Calculated properties

Calculations on the point defect Co_Rh (12-fold site) in Rh₉Sc₂La in C2/m, No. 12 (1 in 27) with PBEsol yield a density of electronic states g(E) within roughly 0.4 eV on either side of the Fermi level of 1.024 states/eV per atom, an electron spin polarization in an energy window around E_F of -5.70 %, a cell spin magnetic moment of 1.677 μ_B and a maximum atom-resolved spin moment of 1.321 μ_B.

With BEEF-vdW, we obtain for a 2D form of MnTiS₄ in P2/m, No. 10 (2 layers) a density of electronic states g(E) within roughly 0.2 eV on either side of the Fermi level of 0.177 states/eV per atom, an electron spin polarization in an energy window around E_F of -37.59 % and a maximum atom-resolved spin moment of 2.858 μ_B.

Calculations on InAl4As4Sb in R3m with HSE06 yield a mean atomic volume of 25 Å³/atom.

With r²SCAN+rVV10, we obtain for the point defect Co_Mn (site 1 of 2) in Mn₂InBiO₆ in R3, No. 146 (1 in 8) (remark: doubtful: the run may have ended in a false, metastable or unconverged electronic or spin state) a cell spin magnetic moment of 28 μ_B.

Calculations on IrCaO₄ in P2₁/c, No. 14 with MACE-MPA-0 (machine-learned potential) yield a formation energy of -1.6 eV per atom.

Calculations on a substitutional vanadium impurity at the Bi site (site 1 of 3) in nevskite (bismuth monoselenide) (1 in 18) with r²SCAN+D3(BJ) yield a unit-cell parameter a of 4.155 Å, a c-axis length of 23.54 Å, an average nearest-neighbor distance at the 6-coordinate dopant site of 2.699 Å and a relative change in volume per atom of -2.122 %.

Calculations on Mo₃WSe₄Te₄ in Cm, No. 8 with r²SCAN+D3(BJ)-ATM yield a formation energy of -0.5 eV per atom.

With r²SCAN, we obtain for Nb14MoRh in P4/mmm a unit-cell parameter a of 6.528 Å and a c-axis length of 6.556 Å.

With r²SCAN, we obtain for the point defect Pb_Ru in Al₂Ru in I4/mmm, No. 139 (4.17% Pb) (remark: doubtful: the moment doesn't fit the electron count, so bands are partly filled on this k-mesh) a cell spin magnetic moment of 1.007 μ_B and a maximum atom-resolved spin moment of 0.083 μ_B.

With MS0, we obtain for the neutral point defect Vac_Ba in In₃ZnBa in I4mm, No. 107 (25-atom cell) a density of electronic states g(E) within roughly 0.4 eV on either side of the Fermi level of 0.404 states/eV per atom.

With rev-vdW-DF2, we obtain for CrSb₃Se₈ in R3̄m, No. 166 a theoretical E_g of 0.0 eV.

With PBEsol, we obtain for the (112̄0) facet of lutetium oxyselenide (Lu₂O₂Se) in P3̄m1, No. 164 (3.7 Å film) an electron affinity χ of 2.9 eV.

Calculations on a neutral Te-on-Se antisite (next to 3 Mo) in a sheet of WMo2Se3Te3 (27-atom cell, from the pure elements) with r²SCAN+rVV10 (remark: doubtful: it includes the strain energy of another functional's geometry) yield an energy of formation of 0.7 eV.

Calculations on the (11-20) surface of Ga3AlP3Sb in R3m (7.9 Å film) with r²SCAN+D4 yield a valence band maximum below the vacuum level of 5.3 eV.

With PBEsol, we obtain for a (010)-oriented film of Ga₂Sr₂BaSi₂ (about 12 Å thick (on the ordered crystal's own axes), with Na for the outermost Ba) an average nearest-neighbor distance of 2.807 Å, a separation of the outermost nuclei along the surface normal of 9.792 Å and a nearest-neighbour distance from a substitution site to the rest of the slab of 3.106 Å.

Calculations on the neutral point defect Vac_Co in Al₅CoCr in P4/mmm, No. 123 (28-atom cell) with PBEsol+DMFT yield a max. long-lived d moment (PM state) of 2.677 μ_B and a max. d-shell μ_inst of 3.133 μ_B.

With optB88-vdW, we obtain for the point defect Cl_B (8-fold site) in W₂CaB₆ in Immm, No. 71 (1 in 18) a density of electronic states g(E) within roughly 0.4 eV on either side of the Fermi level of 0.266 states/eV per atom.

Calculations on a (100)-oriented film of Sn₂AgRh₂ (about 11 Å thick (on the ordered crystal's own axes), with Ir for the outermost Rh) with HSE06 yield a vacuum work function of 4.6 eV.

With HSE06, we obtain for the neutral point defect Cr_In in InAu₆Cr in P4/mmm, No. 123 (32-atom cell, from the pure elements) (remark: not the ground state; doubtful: it includes the strain energy of another functional's geometry) an energy of formation of 0.0 eV.

With optB86b-vdW, we obtain for the point defect Hg_Ag in Bi₂Ag₃Rb₂Cs in R3̄m, No. 166 (1 in 12) (remark: doubtful: it includes the strain energy of another functional's geometry) a ΔE_sub of 0.2 eV.

With PBEsol, we obtain for the (112̄0) facet of HgCdBeS₃ in P3m1, No. 156 (5.8 Å film) an electron affinity χ of 4.1 eV.

With PBEsol, we obtain for the (110) surface of BaZn in Pm-3m (16.9 Å film) a density of electronic states g(E) within roughly 0.2 eV on either side of the Fermi level of 0.862 states/eV per atom.

Calculations on V4Ru8GaSi3 in Pmmm with r²SCAN yield a mean atomic volume of 13 Å³/atom.

Calculations on the point defect Cu_Fe in GaFe₂AgTe₄ in I4̄2m, No. 121 (1 in 8) with r²SCAN (remark: doubtful: the moment doesn't fit the electron count, so bands are partly filled on this k-mesh) yield a cell spin magnetic moment of 4.076 μ_B and a maximum atom-resolved spin moment of 3.406 μ_B.